tetragonal CmVO₄ in I4₁/amd / Boltzmann equation in r2SCAN+U (remark: without scattering by spins) / ratio of maximum to minimum directional lattice thermal conductivity at 600 K from the Boltzmann transport equation with r2SCAN+U: 1.20 / lattice thermal conductivity along the least conductive direction at 600 K (BTE, r2SCAN+U): 3.53 W/mK / average lattice thermal conductivity at 600 K (r2SCAN+U): 3.77 W/mK
orthorhombic Al3 Ga1 Zn2 in Cmcm / DFT-r2SCAN / minimum plasma frequency over all directions: 7.77 eV / max. eigenvalue of the ω_p tensor: 9.04 eV / r.m.s. velocity on the Fermi surface: 12.10 10⁵ m/s / ρλ: 9.2 10⁻¹⁶ Ω m² / ρ_0λ along the optimal transport axis: 8.6 10⁻¹⁶ Ω m² / highest ρλ among the transport axes: 9.7 10⁻¹⁶ Ω m²
tetragonal Ag1 Cs1 F2 in P4/mmm / DFT-r2SCAN / magnetization M: 0.00 μB per atom
Ag2Cu9AuO6 in P-3m1, temperature: 300 / Boltzmann equation in PET-MAD, on a structure that the potential relaxed and DFT didn't / fraction of the scattering of heat-carrying phonons arising from four-phonon (4ph) processes at 300 K in a Boltzmann transport calculation with a machine learning interatomic potential (MLIP): 17.0 % / thermal-conductivity-weighted median phonon mean free path at 300 K from the BTE with a machine-learning interatomic potential: 6.9 nm / lattice thermal conductivity along the a axis at 300 K from the Boltzmann transport equation with a machine learning interatomic potential: 2.61 W/mK / lattice thermal conductivity κ_b at 300 K from BTE calculations with an ML potential: 2.61 W/mK / c-axis lattice thermal conductivity at 300 K from the Boltzmann transport equation with a machine-learned potential: 3.34 W/mK
trigonal Mg6 N1 Sc2 in P3̄m1 / DFT-r2SCAN / bulk elastic modulus: 55 GPa
PtSbP in P213 / r2SCANh / heat of formation: -0.63 eV atom⁻¹
NaSc2AsS2 in R-3m / DFT-r2SCAN / magnetization M: 0.00 μB per atom
trigonal In2 Te1 in P3̄m1, spin-orbit: if heavy / Eliashberg theory (on r2SCAN's linear response, with PBEsol's spin-orbit correction) / r2SCAN superconducting coherence length in the clean limit, including any spin-orbit correction: 819 nm / λ × mean-squared phonon energy from r2SCAN (SOC correction included, if any): 41 meV²
cubic Pt3 Rh1 Sc4 in Im3̄m / DFT-r2SCAN / magnetization M: 0.00 μB per atom
hexagonal K2 Se2 in P6̄2m / r2SCAN+rVV10 / magnetization M: 0.00 μB per atom
CaCoO3 in Pnma, (100) surface / DFT-r2SCAN / γ_surf: 0.83 J m-2
rhombohedral Cu2 Mg1 Mn3 O8 in R3̄m / r2SCAN+U / magnetization M: 0.64 μB per atom [experimental value: CuMg0.5Mn1.5O4 (alloy, spinel, Fd-3m): saturation moment per atom = 0.399 μB (4.2 K, treated at 900 C in O2, furnace cooled)]
orthorhombic Cu3 In1 O6 in Cmmm / r2SCAN+U / modulus of rigidity (G): 74 GPa / Young's modulus of elasticity: 197 GPa
tetragonal Ba2 O4 Ta1 in I4/mmm / DFT-r2SCAN / modulus of rigidity (G): 57 GPa / Young's modulus of elasticity: 149 GPa
anti-CdI2-type Ag₂O / r2SCAN+rVV10 / E_p,mid/E_p,max of the three principal plasma energies: 1 / α_sol (flat surface): 49 % / visible light transmission (VLT) at 10 nm film thickness: 58 % / plasmonic figure of merit −ε′/ε″ at 633 nm: 0.28 / R(633 nm): 42 % / polarization-dependent reflectance difference (633 nm): 7 points
orthorhombic Bi1 Cu3 O7 Pb2 in Pmmm / DFT-r2SCAN / maximum atomic magnetic moment μ_max: 0.40 μ_B / saturation magnetization: 0.00 T / modulus of the electron spin polarization P(E_F): 0.00 % / lowest energy among non-FM spin configurations, referenced to FM: -24 meV per magnetic atom
tetragonal Be1 Ga2 O4 in I4̄2d / DFT-PBEsol / magnetization M: 0.00 μB per atom
tetragonal As4 Ca4 F1 K1 Na4 O16 in I4̄ / DFT-r2SCAN / r2SCAN full-QHA average linear CTE at 300 K: 19.0 ×10⁻⁶ K⁻¹ / proportion of the positive part of the thermal expansion coefficient α at 300 K cancelled by phonons with Grüneisen parameter γ < 0, from the r2SCAN functional: 0.00 % / r2SCAN mismatch in average coefficient of linear thermal expansion at 300 K against a target of 17 × 10⁻⁶/K: 0.2 ×10⁻⁶ K⁻¹
ScMnCo4Al2 in R-3m, (10-11) surface / DFT-r2SCAN / γ_surf: 2.07 J m-2
triclinic B3 Ba1 F2 N3 in P1̄ / r2SCAN+rVV10 / heat of formation: -2.31 eV atom⁻¹
tetragonal Mg1 Na1 Rb1 Sb1 in P4/nmm / DFT-r2SCAN / heat of formation: -0.53 eV atom⁻¹
monoclinic Li3 Mg1 N1 O4 U1 in Cm / DFT-r2SCAN / heat of formation: -2.46 eV atom⁻¹
orthorhombic Hf1 O2(001) in Pnma / DFT-r2SCAN / E_vac − E_VBM: 7.84 eV
rhombohedral Ba1 F6 Pd1 in R3̄m, wavelength: 193 / HSE06 with independent particles / optical absorption coefficient at 193 nm (HSE06 bands): 75.82 per μm / electronic contribution to the relative permittivity from HSE06 bands at the independent-particle level: 2.91 / HSE06 Abbe number: 29.4